Calculated properties

Q: What does B3LYP-D4/C-PCM with no outer waters give for aqueous [MoO3(C2H4NO2)2]²⁻ (distorted octahedral, singlet, ligand bound by 2 amine N and 1 carboxyl O; ligand, in any protonation state: glycinate)?
A: The length of the bond between Mo and the carboxyl O of the ligand is 2.211 angstrom, the shortest bond length from Mo to the ligand's amine N is 2.334 Å, the longest bond length from Mo to the ligand's amine N is 2.405 Å, the shortest bond length from Mo to oxo is 1.746 Å and the longest bond length from Mo to oxo is 1.751 Å.

Q: What does B3LYP-D4/C-PCM with no outer waters give for aqueous [MoO2(C6H4NO2)(OH)(H2O)] (distorted octahedral, singlet, ligand bound by 1 carboxyl O and 1 ring N; ligand, in any protonation state: picolinate)?
A: The length of the bond between Mo and the carboxyl O of the ligand is 2.051 angstrom, the bond distance between the molybdenum centre and the N donor in the ligand ring is 2.318 angstrom, the shortest bond length from Mo to oxo is 1.697 Å, the longest bond length from Mo to oxo is 1.710 Å, the Mo–O distance to the hydroxido ligand is 1.901 angstrom and the length of the Mo–O(aqua) bond is 2.400 angstrom.

Q: What does B3LYP-D4/C-PCM with no outer waters give for [MoO₃(C₂H₄NO₂)(H₂O)]⁻ dissolved in water (distorted octahedral, singlet, ligand bound by 1 amine N and 1 carboxyl O; ligand, in any protonation state: glycinate)?
A: The length of the bond between Mo and the carboxyl O of the ligand is 2.169 angstrom, the r(Mo–N_amine) is 2.340 angstrom, the shortest bond length from Mo to oxo is 1.734 Å, the longest bond length from Mo to oxo is 1.747 Å and the length of the Mo–O(aqua) bond is 2.456 angstrom.